DFT results

ordered Cs<sub>0.5</sub>Rb<sub>0.5</sub>KLu<sub>2</sub>P<sub>2</sub>O (#38) | r2SCAN | energy of mixing from RbKLu2P2O and CsKLu2P2O in the I4mm structure 2.207 meV/atom